First-principles data

| Compound | Symmetry | Method | Result | expt. |
|---|---|---|---|---|
| Zr4MnPd3 | P4/mmm | r²SCAN | density 8.576 g/cm3; average nearest-neighbor distance 2.836 Å; lattice parameter a 3.231 Å; length of lattice vector c 13.71 Å; Zr-site bond distance averaged over the first neighbor shell 2.985 Å | - |
| cubic STO | Pm3̄m | GGA-PBEsol | density 5.152 g/cm3; average nearest-neighbor distance 2.109 Å; lattice parameter a 3.896 Å; minimum pair distance r_min around Ti sites 1.948 Å | density = 5.13 g/cm³ (synthetic), a = 3.905 Å (perovskite, 298 K, cubic or pseudocubic cell) |
| Lu2CuN3 | Immm | GGA-PBEsol | density 10.79 g/cm3; average nearest-neighbor distance 2.006 Å; lattice parameter a 3.206 Å; lattice parameter b 3.689 Å; length of lattice vector c 11.86 Å; mean distance d_avg of the 7 nearest atoms from the Lu site 2.399 Å | - |
| AuNiSn₄ | P4/mmm | r²SCAN | density 8.887 g/cm3; average nearest-neighbor distance 2.765 Å; lattice parameter a 4.534 Å; length of lattice vector c 6.640 Å; mean distance d_avg of the 9 nearest atoms from the Sn site 3.017 Å | - |